Simulation summary

r2SCAN predicts that AlNi5B2 (Immm) has a plasma frequency of 4.18 eV, a root mean square (RMS) electron velocity on the Fermi surface of 3.99 ×10⁵ m/s, a ρλ of 12.6 ×10⁻¹⁶ Ω m², a minimum plasma frequency of 3.11 eV, a plasma frequency along the direction where it is highest of 5.15 eV and a ρ × λ (best axis) of 9.47 ×10⁻¹⁶ Ω m².

r2SCAN gives SnCo2Sc2 (Immm) a cell volume per atom of 17 Å3/atom.

r2SCAN predicts that Sc6C2NS3 (C2/m) has a ⟨q_Bader⟩(Sc) of 1.76 e, a ⟨q_Bader⟩(C) of -2.19 e, a ⟨q_Bader⟩(N) of -1.94 e and a ⟨q_Bader⟩(S) of -1.42 e.

r2SCAN predicts that Co4Hf3Ge2Si2 (Immm) has an absolute value of the nuclear quadrupole coupling constant of germanium of 35.3 MHz, a highest nuclear quadrupole resonance frequency of germanium of 5.85 MHz, a zz component of the Si electric-field-gradient tensor in its principal axis system of -2.28 ×10²¹ V/m² and an electric field gradient asymmetry η at the silicon nucleus of 0.14.

r2SCAN predicts that Np3SrBa2N8 (R3m) has an opposite-spin valence band edge below the VBM of 0.02 eV and a conduction band edge splitting ΔEc between spin channels of 0.16 eV.

r2SCAN gives BiSn5In4 (P4/mmm) a N_5s(EF) of In in states/(eV·In atom) of 0.14, a N_5p(EF) of In in states/(eV·In atom) of 0.23, a N_5s(EF) of Sn in states/(eV·Sn atom) of 0.077, a N_5p(EF) of Sn in states/(eV·Sn atom) of 0.42, a N_6s(EF) of Bi in states/(eV·Bi atom) of 0.030 and a N_6p(EF) of Bi in states/(eV·Bi atom) of 0.48.

r2SCAN+rVV10 predicts that UPb2Tl2Se6 (C2/m) has a U–Se nearest-neighbor distance of 2.70 angstrom, a Pb–Se nearest-neighbor distance of 3.01 angstrom and a Tl–Se nearest-neighbor distance of 3.17 angstrom.

r2SCAN shifted to the HSE06 gap predicts that InLaSrO4 (Pca21) has a RI at 589 nm (along a) of 2.00, a RI at 589 nm (along b) of 2.00 and a real part of the refractive index for E ∥ c at 589 nm of 1.99.

r2SCAN gives NiCoTi4P2 (Pm) a C11 of 335 GPa, a C12 of 122 GPa, a C13 of 102 GPa, a C22 of 269 GPa, a C23 of 148 GPa and a C33 of 241 GPa.

r2SCAN with spin–orbit coupling gives Al7Cr (Fm-3m) an orbital moment of Cr for a-axis magnetisation of -0.013 Bohr magnetons.

r2SCAN+rVV10 gives C6H12CaN4O9S2 (P-1) a bulk-to-shear modulus ratio of 2.58, a longitudinal speed of sound of 4.90 km s⁻¹, a transverse acoustic velocity of 2.48 km s⁻¹, an average acoustic velocity of 2.78 km s⁻¹, a TD of 389 K and an amorphous limit of the lattice thermal conductivity of 1.2 W/m·K.

r2SCAN predicts that LaRhZn11 (C2/m) has a calculated bandgap of 0.0 eV.